Calculated properties

F on O's site in amorphous In-Ga-Zn oxide (In:Ga:Zn = 2:1:2), at an O site originally bonded to Zn at 2.03 Å, Zn at 2.08 Å, In at 2.11 Å, In at 2.25 Å
functional: HSE06
remark: a learned potential made the glass; not checked against measurements; one site in one model; includes a lasting rearrangement of the glass
(+/−) CTL below the CBM: -0.76 eV

(0001) face of beta-Si3N4 carrying 6.0 NH2 sites and 6.0 NH sites per nm², band of the bend of CH bonded to two C and Hf (mixed with the C-C stretch of CH bonded to two C and Hf; the highest in wavenumber of 5 such; one mode per cell) at the reacting site after the step N-H* + Hf(MeCp)2Me(OMe) → N-Hf(MeCp)2(OMe)* + CH4, 1.5 nm² cell
functional: PBEsol
remark: such values missed their lab check in r2SCAN+rVV10; the product may have lower forms
harmonic wavenumber: 1505 cm⁻¹